{"formula": "parallel bilayer of MgCl2 on GaS with its upper layer shifted 5/12 of the cell's long diagonal from AbbA AbC stacking", "case": "sites lettered from the bottom, anions in capitals, strained to a common lattice, AbbA BcA is at 1/3", "xc": "r²SCAN+rVV10", "remark": "not checked against measurements", "ΔE relative to the AbbA BcA configuration [meV per unit cell]": 6.02, "interlayer distance between facing atomic planes [Å]": 3.237, "potential step (top vacuum minus bottom vacuum) [mV]": 91.0}
{"formula": "parallel bilayer of CdI2-type ZnCl2 on GaS in AbbA CaB stacking", "case": "sites lettered from the bottom, anions in capitals, strained to a common lattice", "xc": "DFT (LDA)", "remark": "not checked against measurements", "ΔE relative to the AbbA BcA configuration [meV per unit cell]": 1.82, "interlayer distance between facing atomic planes [Å]": 3.020, "potential step (top vacuum minus bottom vacuum) [mV]": 108.5, "interlayer shear mode of rigid layers [cm^-1]": 16.4, "interlayer breathing mode of rigid layers [cm^-1]": 32.0}